{"formula": "Ba2LaAg3O6", "sg": "P4/mmm, No. 123", "xc": "DFT-r2SCAN", "electric field gradient Vzz at Ba [×10²¹ V/m²]": 11.8, "Ba quadrupolar asymmetry parameter ηQ": 0.00, "magnitude of the Ba quadrupole coupling constant [MHz]": 67.3, "position of the highest-frequency peak in the barium NQR spectrum [MHz]": 33.7, "electric field gradient Vzz at La [×10²¹ V/m²]": -1.88, "La quadrupolar asymmetry parameter ηQ": 0.00}